| Compound | Space group | Functional | Result |
|---|---|---|---|
| AuY₆Se₂S₃ | C2/m | r²SCAN | average Bader charge of Y 1.75 e; average Bader charge of Au -2.31 e; average Bader charge of Se -1.59 e; average Bader charge of S -1.68 e |
| GaPtSrBa | R3m | r²SCAN+rVV10 | average Bader charge of Ba 0.93 e; average Bader charge of Sr 0.92 e; average Bader charge of Pt -1.69 e; average Bader charge of Ga -0.16 e |